Calculated properties

Al1 Nb1 Ti1 W1 (F-43m) was studied in r2SCAN+SOC, where its heat of formation equals -0.21 eV atom⁻¹.

Within HSE06, ordered Ba0.8Sr0.2Te (R-3m) is found to have a calculated widest band gap in the vicinity of the Fermi level of 2.317 eV and a calculated highest occupied to lowest unoccupied eigenvalue gap of 2.317 eV.

the (10-10) Ca3 Ga1 Zn2 surface (P-3m1) (13.3-Å-thick slab) was studied in r2SCAN, where its calculated band gap equals 0.00 eV.

Ta4CdC2As (Amm2) was studied in PBEsol (remark: doubtful: it relaxed to a cell whose proportions differ from the given one's by over 8%), where its density of electronic states g(E) within roughly 0.4 eV on either side of the Fermi level equals 0.342 states/eV per atom.

Within rVV10, a two-dimensional structure of Te4 V1 (P4/nbm) (thickness 1 layer) is found to have a vacuum work function of 5.01 eV.

Within r2SCAN, Fe4Si3Ge5 (C2) (remark: doubtful) is found to have a conduction-band effective mass of 7.67 m₀.

the (100) Cu2 Ga1 La1 Sn1 surface (P4/nmm) (4.4-Å-thick slab) was studied in r2SCAN, where its average nearest-neighbor distance equals 2.623 Å, its slab thickness d between the centres of the outermost atoms equals 2.913 Å and its separation of the closest pair of atoms equals 2.483 Å.

Within r2SCAN, Te4 Zr5 (I4/m) is found to have a heat of formation of -0.97 eV atom⁻¹.

Neutral tin on the germanium site in ordered Sn0.5Ge0.5Te (Fdd2) (32-atom supercell, referenced to the pure elements) was studied in r2SCAN+rVV10 (remark: doubtful: it includes the strain energy of another functional's geometry), where its energy of formation equals -0.51 eV.

PuIr2 (Fd-3m) was studied in PBEsol, where its density of electronic states g(E) within roughly 0.4 eV on either side of the Fermi level equals 2.126 states/eV per atom, its spin polarization near EF equals 72.09 % and its largest local magnetic moment (spin contribution) equals 4.764 μ_B.

The neutral oxygen vacancy (4-fold site) in Mg1 O6 Rh1 Sr2 (I4/m) (supercell of 30 atoms) was studied in HSEsol (remark: not the ground state), where its total spin moment ms of the cell equals 7 μ_B and its largest local magnetic moment (spin contribution) equals 1.240 μ_B.

Hg1 S2 Sn1 (P-3m1) was studied in r2SCAN, where its calculated min. direct gap equals 0.755 eV.

the (100) Mg4 Ni1 Rh1 surface (I422) (9.3-Å-thick slab) was studied in r2SCAN+rVV10 (remark: doubtful), where its density of electronic states g(E) within roughly 0.2 eV on either side of the Fermi level equals 0.439 states/eV per atom.

Within HSE06, a substitutional nitrogen impurity at the oxygen site (next to 1 W) in tungsten trioxide (WO3) (P63cm) (substituted fraction x = 1/18) is found to have a calculated widest band gap in the vicinity of the Fermi level of 1.465 eV, a calculated highest occupied to lowest unoccupied eigenvalue gap of 1.465 eV, a total spin moment ms of the cell of 1 μ_B and a largest local magnetic moment (spin contribution) of 0.562 μ_B. As measured, undoped WO3 (P21/c) has a band gap of 2.7 eV.

N substituting for O (site 1 of 3) in Sr4Fe4O11 (Cmmm) (1 in 22) was studied in HSE06 (remark: not the ground state), where its density of electronic states g(E) within roughly 0.4 eV on either side of the Fermi level equals 0.002 states/eV per atom, its total spin moment ms of the cell equals 35 μ_B and its largest local magnetic moment (spin contribution) equals 4.089 μ_B.

The (010) surface of In2MnZr2S6 (C2/m) (10.9 Å film) was studied in HSE06 (remark: not the ground state), where its largest local magnetic moment (spin contribution) equals 4.444 μ_B.

the (100) Fe1 Ni2 Pt1 surface (I4/mmm) (5.5-Å-thick slab) was studied in PBEsol, where its vacuum work function equals 4.92 eV.

Within HSE06, neutral nickel on the gold site (10-fold site) in Au8 Ba1 Ni4 (I4/mmm) (26-atom supercell, referenced to the pure elements) (remark: doubtful: it includes the strain energy of another functional's geometry) is found to have an energy of formation of 0.83 eV.

Ru substituting for Pt (site 1 of 3) in Pt3Al (P4/mbm) (1 in 24) was studied in r2SCAN, where its energy of substitution equals 1.20 eV.

A neutral Al interstitial in Au3GaAl2 (P21/m) (24-atom cell, from the pure elements) was studied in r2SCAN, where its energy of formation equals 1.43 eV.

Within SG4, a substitutional zinc impurity at the indium site (site 1 of 2) in In3 Te4 (R-3m) (substituted fraction x = 1/12) (remark: doubtful) is found to have a density of electronic states g(E) within roughly 0.4 eV on either side of the Fermi level of 0.271 states/eV per atom.

A substitutional lead impurity at the tin site (11-fold site) in Pd2 Sn1 (P-62m) (x_Pb = 11.1%) was studied in HSE06 (remark: doubtful), where its density of electronic states g(E) within roughly 0.4 eV on either side of the Fermi level equals 0.239 states/eV per atom.

A substitutional selenium impurity at the tellurium site in Ga1 S2 Sb1 Te1 (Cc) (substituted fraction x = 1/6) was studied in HSE12, where its calculated widest band gap in the vicinity of the Fermi level equals 2.044 eV and its calculated highest occupied to lowest unoccupied eigenvalue gap equals 2.044 eV.

Within rVV10, a substitutional selenium impurity at the tellurium site (5-fold site) in beta-tellurium monoiodide (substituted fraction x = 1/12) is found to have an energy of substitution of 0.12 eV.

Within r2SCAN, the (100) Nb5 Ta4 surface (I4/mmm) (14.7-Å-thick slab) is found to have a surface energy γ of 2.57 J/m^2.

Within HSE06, a substitutional vanadium impurity at the titanium site (site 1 of 2) in Al1 C1 Ti2 (R3m) (substituted fraction x = 1/14) is found to have a density of electronic states g(E) within roughly 0.4 eV on either side of the Fermi level of 0.294 states/eV per atom.

Within LDA, the (110) Ni1 Y2 Zn1 surface (P4/mmm) (7.2-Å-thick slab) is found to have a density of electronic states g(E) within roughly 0.2 eV on either side of the Fermi level of 0.870 states/eV per atom.

A (10-11) film of Ta2W3Mo2 (about 11 Å thick (on the ordered crystal's own axes)) was studied in HSE06, where its calculated band gap equals 0.00 eV.

magnesium sulfide (MgS) (Cmc21) was studied in HSE06, where its bulk modulus equals 60 GPa. Experiment gives MgS (Fm-3m) a bulk modulus of 78.9 GPa.

the (10-10) Mg3 Pt2 Rh1 surface (P-3m1) (3.8-Å-thick slab) was studied in optB88-vdW (remark: doubtful: it includes the strain energy of another functional's geometry), where its surface energy γ equals 1.74 J/m^2.

RbInBr2 (C2/c) was studied in r2SCAN, where its mean interatomic distance between rubidium and its 6 nearest neighbouring atoms equals 3.447 Å.

Within vdW-DF2, Ge1 K1 Rb1 Zn1 (Amm2) is found to have a VRH shear modulus G of 5.98 GPa, a VRH Young's modulus of 15.61 GPa, a Poisson's ratio (Voigt–Reuss–Hill average) of 0.306, a longitudinal acoustic velocity (polycrystalline average) of 2.659 km/s, a transverse elastic wave velocity in the polycrystal of 1.405 km/s and a Debye temperature from elastic constants of 141.6 K.